Calculated properties

We ran a learned potential, Reuss's bound at 300 K, on a structure that the potential relaxed and DFT didn't on Ge₄La₂Rh₃ in Cmcm, #63 and found that its Reuss bulk modulus at 300 K from a machine-learning interatomic potential is 123.5 GPa.
When Ga₃LiPd₂ in P-3m1, #164 is calculated with a learned potential, Reuss's bound at 300 K, on a structure that the potential relaxed and DFT didn't, the Reuss bulk modulus at 300 K from a machine-learning interatomic potential is 105.5 GPa.